DFT results

With r²SCAN with HSE06 band edges, we obtain for Si vacancy in ZnSiAsP (Cc) (remark: further charges may be stable) a transition level ε(+1/+2) measured from the VBM of 0.25 eV, a transition level ε(+1/+2) measured down from the CBM of 1.56 eV, a transition level ε(0/+1) measured from the VBM of 0.45 eV, a transition level ε(0/+1) measured down from the CBM of 1.36 eV, a transition level ε(-3/0) measured from the VBM of 1.40 eV and a transition level ε(-3/0) measured down from the CBM of 0.41 eV.

With r²SCAN with HSE06 band edges, we obtain for the titanium vacancy (V_Ti) in double perovskite TiZnLa2O6 a transition level ε(-4/-2) measured from the VBM of 1.32 eV and a transition level ε(-4/-2) measured down from the CBM of 3.37 eV.